Simulation summary

Compound	System	Method	Remark	Monolayer formation energy per molecule from the uncoated substrate and the vapor (negative values favorable) [eV]
pristine (10-10) face of GaN	ordered monolayer of the carboxylic acid C12H22O2 (R-COOH → RCOO* + H*, R = undec-10-enyl, H* on a surface anion), 2.43 molecules/nm², 2 per cell	BEEF-vdW on rev-vdW-DF2 geometries	not checked against measurements	-3.86